## Ta5B2Si [Fmmm, #69], tin at the silicon position, substitution level 1/4
MS1 results
near-Fermi-level density of states (DOS, window half-width ≈ 0.4 eV): 0.331 states/eV per atom

## La6Bi3SbTe2 [C2/m, #12], neutral missing bismuth atom (site 2 of 2), pure-element reservoirs, 36-atom supercell
r2SCAN+D3(BJ) results
remark: doubtful: it includes the strain energy of another functional's geometry
formation enthalpy: 3.91 eV

## InGaAl2N4 [I-42m], neutral In-on-Al antisite, 40-atom cell, from the pure elements
DFT (r2SCAN) results
formation enthalpy: 3.22 eV

## In3AlN3P [P3m1], neutral P vacancy, 32-atom cell, from the pure elements
DFT (r2SCAN) results
formation enthalpy: -0.30 eV